Simulation summary

Task: estimate the MACE-MPA-0 (machine-learned potential) result for Lu2Ga in I4/mmm (remark: without LO-TO splitting).
Answer: highest-frequency Γ mode without LO–TO splitting 133 cm-1

Task: estimate the DFT (r2SCAN) result for SrPb₂SnO in #123 (remark: without LO-TO splitting).
Answer: highest-frequency Γ mode without LO–TO splitting 331 cm-1

Task: estimate the DFT (r2SCAN) result for BaAu₂O₄ in #88 (+2.4% strain along [001], no Poisson relaxation) (remark: without LO-TO splitting).
Answer: highest-frequency Γ mode without LO–TO splitting 599 cm-1

Q: What does MACE-MPA-0 (machine-learned potential) give for MnAl in #221 (+1.6% biaxial strain parallel to (110), zero out-of-plane strain) (remark: without LO-TO splitting)?
A: The highest-frequency Γ mode without LO–TO splitting is 262 cm-1.

Q: What does SevenNet-l3i5 (machine-learned potential) give for Mn₃HgTe₄ in #6 (remark: not the ground state; without LO-TO splitting)?
A: The highest-frequency Γ mode without LO–TO splitting is 168 cm-1.

Task: estimate the hybrid DFT (HSE06) result for BaMgAu₂Zn in #119 (remark: without LO-TO splitting).
Answer: highest-frequency Γ mode without LO–TO splitting 222 cm-1

Q: What does DFT (PBEsol) give for Pd5Ge in C2/m (remark: without LO-TO splitting)?
A: The highest-frequency Γ mode without LO–TO splitting is 244 cm-1.

Task: estimate the DFT (r2SCAN) result for YLu5WO12 in P1 (remark: without LO-TO splitting).
Answer: highest-frequency Γ mode without LO–TO splitting 805 cm-1

Task: estimate the DFT (PBEsol) result for TiCo₄Cu₃ in #139 (keeping the TiCo₄Al₃ lattice) (remark: without LO-TO splitting).
Answer: highest-frequency Γ mode without LO–TO splitting 257 cm-1

Q: What does DFT (r2SCAN) give for Cu₃VS₃Se in #160 (remark: without LO-TO splitting)?
A: The highest-frequency Γ mode without LO–TO splitting is 446 cm-1.

Q: What does DFT (PBEsol) give for CaZn₃Te₄ in #6 (remark: without LO-TO splitting)?
A: The highest-frequency Γ mode without LO–TO splitting is 225 cm-1.

Q: What does DFT (PBEsol) give for ordered Li₂S₀.₅Se₀.₅ in #166 (remark: without LO-TO splitting)?
A: The highest-frequency Γ mode without LO–TO splitting is 408 cm-1.